Calculated properties

1. Sr₂TaN₃ (#15), conduction-band electrons: HSE06+SOC S at carrier concentration 1e+18 cm⁻³ and T = 600 K -725 uV/K, S at carrier concentration 1e+19 cm⁻³ and T = 600 K -527 uV/K, S at carrier concentration 1e+20 cm⁻³ and T = 600 K -330 uV/K, S at carrier concentration 1e+21 cm⁻³ and T = 600 K -143 uV/K
2. NaC₃H₂O₃N₃·H₂O (#2), conduction-band electrons: r2SCAN+SOC (remark: The electrons are so heavy that they may hop rather than move in bands, which the calculation assumes) S at carrier concentration 1e+18 cm⁻³ and T = 600 K -741 uV/K, S at carrier concentration 1e+19 cm⁻³ and T = 600 K -542 uV/K, S at carrier concentration 1e+20 cm⁻³ and T = 600 K -344 uV/K, S at carrier concentration 1e+21 cm⁻³ and T = 600 K -144 uV/K
3. Sr2AgCuSe2F2 (P-4m2), holes: r2SCAN+SOC S at carrier concentration 1e+18 cm⁻³ and T = 600 K 686 uV/K, S at carrier concentration 1e+19 cm⁻³ and T = 600 K 488 uV/K, S at carrier concentration 1e+20 cm⁻³ and T = 600 K 294 uV/K, S at carrier concentration 1e+21 cm⁻³ and T = 600 K 119 uV/K
4. AgZnGaTe₃ (#8), conduction-band electrons: HSE06+SOC S at carrier concentration 1e+18 cm⁻³ and T = 600 K -414 uV/K, S at carrier concentration 1e+19 cm⁻³ and T = 600 K -246 uV/K, S at carrier concentration 1e+20 cm⁻³ and T = 600 K -129 uV/K
5. Ga₂GeO₄ (#40), hole carriers: HSE06+SOC S at carrier concentration 1e+18 cm⁻³ and T = 600 K 772 uV/K, S at carrier concentration 1e+19 cm⁻³ and T = 600 K 573 uV/K, S at carrier concentration 1e+20 cm⁻³ and T = 600 K 375 uV/K, S at carrier concentration 1e+21 cm⁻³ and T = 600 K 180 uV/K
6. Na₃BO₃ (#14), hole carriers: HSE06+SOC (remark: The holes are so heavy that they may hop rather than move in bands, which the calculation assumes) S at carrier concentration 1e+18 cm⁻³ and T = 600 K 832 uV/K, S at carrier concentration 1e+19 cm⁻³ and T = 600 K 634 uV/K, S at carrier concentration 1e+20 cm⁻³ and T = 600 K 435 uV/K, S at carrier concentration 1e+21 cm⁻³ and T = 600 K 238 uV/K
7. WMo₂Se₄S₂ (#156), conduction-band electrons: HSE06+SOC S at carrier concentration 1e+18 cm⁻³ and T = 600 K -513 uV/K, S at carrier concentration 1e+19 cm⁻³ and T = 600 K -315 uV/K, S at carrier concentration 1e+20 cm⁻³ and T = 600 K -126 uV/K, S at carrier concentration 1e+21 cm⁻³ and T = 600 K -66 uV/K
8. ScAs₃O₉ (#9), conduction-band electrons: HSE06+SOC S at carrier concentration 1e+18 cm⁻³ and T = 600 K -520 uV/K, S at carrier concentration 1e+19 cm⁻³ and T = 600 K -324 uV/K, S at carrier concentration 1e+20 cm⁻³ and T = 600 K -145 uV/K, S at carrier concentration 1e+21 cm⁻³ and T = 600 K -29 uV/K
9. BaGa₂O₄ (#36), hole carriers: r2SCAN+SOC (remark: The holes are so heavy that they may hop rather than move in bands, which the calculation assumes) S at carrier concentration 1e+18 cm⁻³ and T = 600 K 848 uV/K, S at carrier concentration 1e+19 cm⁻³ and T = 600 K 649 uV/K, S at carrier concentration 1e+20 cm⁻³ and T = 600 K 451 uV/K, S at carrier concentration 1e+21 cm⁻³ and T = 600 K 251 uV/K
10. InNb₃O₉ (#4), hole carriers: r2SCAN+SOC (remark: The holes are so heavy that they may hop rather than move in bands, which the calculation assumes) S at carrier concentration 1e+18 cm⁻³ and T = 600 K 832 uV/K, S at carrier concentration 1e+19 cm⁻³ and T = 600 K 634 uV/K, S at carrier concentration 1e+20 cm⁻³ and T = 600 K 436 uV/K, S at carrier concentration 1e+21 cm⁻³ and T = 600 K 239 uV/K
11. C₂H₄N₈O₂Rb₂ (#14), hole carriers: HSE06+SOC S at carrier concentration 1e+18 cm⁻³ and T = 600 K 754 uV/K, S at carrier concentration 1e+19 cm⁻³ and T = 600 K 556 uV/K, S at carrier concentration 1e+20 cm⁻³ and T = 600 K 356 uV/K, S at carrier concentration 1e+21 cm⁻³ and T = 600 K 148 uV/K
12. KBPO₄F (#9), conduction-band electrons: r2SCAN+SOC S at carrier concentration 1e+18 cm⁻³ and T = 600 K -508 uV/K, S at carrier concentration 1e+19 cm⁻³ and T = 600 K -312 uV/K, S at carrier concentration 1e+20 cm⁻³ and T = 600 K -136 uV/K
13. BaSnS2 (P21/c), holes: HSE06+SOC S at carrier concentration 1e+18 cm⁻³ and T = 600 K 584 uV/K, S at carrier concentration 1e+19 cm⁻³ and T = 600 K 388 uV/K, S at carrier concentration 1e+20 cm⁻³ and T = 600 K 209 uV/K, S at carrier concentration 1e+21 cm⁻³ and T = 600 K 80 uV/K
14. YSiF₇ (#4), hole carriers: HSE06+SOC (remark: The holes are so heavy that they may hop rather than move in bands, which the calculation assumes) S at carrier concentration 1e+18 cm⁻³ and T = 600 K 905 uV/K, S at carrier concentration 1e+19 cm⁻³ and T = 600 K 707 uV/K, S at carrier concentration 1e+20 cm⁻³ and T = 600 K 508 uV/K, S at carrier concentration 1e+21 cm⁻³ and T = 600 K 312 uV/K
15. apatite-type Sr₅(AsO₄)₃F, hole carriers: r2SCAN+SOC (remark: The holes are so heavy that they may hop rather than move in bands, which the calculation assumes) S at carrier concentration 1e+18 cm⁻³ and T = 600 K 814 uV/K, S at carrier concentration 1e+19 cm⁻³ and T = 600 K 616 uV/K, S at carrier concentration 1e+20 cm⁻³ and T = 600 K 418 uV/K, S at carrier concentration 1e+21 cm⁻³ and T = 600 K 222 uV/K
16. TbRhSi₃ (#107), hole carriers: HSE06 hybrid DFT S at carrier concentration 1e+18 cm⁻³ and T = 600 K 3 uV/K, S at carrier concentration 1e+19 cm⁻³ and T = 600 K 3 uV/K, S at carrier concentration 1e+20 cm⁻³ and T = 600 K 3 uV/K, S at carrier concentration 1e+21 cm⁻³ and T = 600 K 2 uV/K
17. AgInZrS4 (Imma), electrons: HSE06+SOC S at carrier concentration 1e+18 cm⁻³ and T = 600 K -478 uV/K, S at carrier concentration 1e+19 cm⁻³ and T = 600 K -284 uV/K, S at carrier concentration 1e+20 cm⁻³ and T = 600 K -124 uV/K, S at carrier concentration 1e+21 cm⁻³ and T = 600 K -78 uV/K
18. Ba₃SrGe₂O₈ (#164), hole carriers: HSE06+SOC (remark: The holes are so heavy that they may hop rather than move in bands, which the calculation assumes) S at carrier concentration 1e+18 cm⁻³ and T = 600 K 840 uV/K, S at carrier concentration 1e+19 cm⁻³ and T = 600 K 642 uV/K, S at carrier concentration 1e+20 cm⁻³ and T = 600 K 444 uV/K, S at carrier concentration 1e+21 cm⁻³ and T = 600 K 251 uV/K
19. Cd2TeSe (P-4m2), electrons: r2SCAN+SOC S at carrier concentration 1e+18 cm⁻³ and T = 600 K -286 uV/K, S at carrier concentration 1e+19 cm⁻³ and T = 600 K -121 uV/K
20. KSc₂F₇ (#65), conduction-band electrons: r2SCAN+SOC S at carrier concentration 1e+18 cm⁻³ and T = 600 K -742 uV/K, S at carrier concentration 1e+19 cm⁻³ and T = 600 K -544 uV/K, S at carrier concentration 1e+20 cm⁻³ and T = 600 K -347 uV/K, S at carrier concentration 1e+21 cm⁻³ and T = 600 K -164 uV/K
21. SrBiS₂F (#129), hole carriers: r2SCAN+SOC (remark: The undoped crystal's own electrons and holes change the coefficient by 10 μV/K or more up to 10¹⁸ per cm³ at 600 K and up to 10¹⁹ at 900 K, and the second set's often at heavier doping and lower temperature too. Those values, of which some even have their sign reversed, hang on the gap, and on giving electrons and holes the same relaxation time. r2SCAN usually makes a gap too narrow. HSE06 gives these bands a gap of 0.70 eV) S at carrier concentration 1e+18 cm⁻³ and T = 600 K 188 uV/K, S at carrier concentration 1e+19 cm⁻³ and T = 600 K 360 uV/K, S at carrier concentration 1e+20 cm⁻³ and T = 600 K 173 uV/K, S at carrier concentration 1e+21 cm⁻³ and T = 600 K 50 uV/K
22. Ba₃ZnO₄ (#167), hole carriers: r2SCAN+SOC S at carrier concentration 1e+18 cm⁻³ and T = 600 K 758 uV/K, S at carrier concentration 1e+19 cm⁻³ and T = 600 K 560 uV/K, S at carrier concentration 1e+20 cm⁻³ and T = 600 K 362 uV/K, S at carrier concentration 1e+21 cm⁻³ and T = 600 K 173 uV/K
23. SrAg₂SiSe₄ (#23), conduction-band electrons: HSE06+SOC S at carrier concentration 1e+18 cm⁻³ and T = 600 K -395 uV/K, S at carrier concentration 1e+19 cm⁻³ and T = 600 K -207 uV/K, S at carrier concentration 1e+20 cm⁻³ and T = 600 K -77 uV/K
24. Ba₂Nb₆O₁₅(TeO₃)₂ (#12), hole carriers: r2SCAN+SOC S at carrier concentration 1e+18 cm⁻³ and T = 600 K 778 uV/K, S at carrier concentration 1e+19 cm⁻³ and T = 600 K 579 uV/K, S at carrier concentration 1e+20 cm⁻³ and T = 600 K 381 uV/K, S at carrier concentration 1e+21 cm⁻³ and T = 600 K 185 uV/K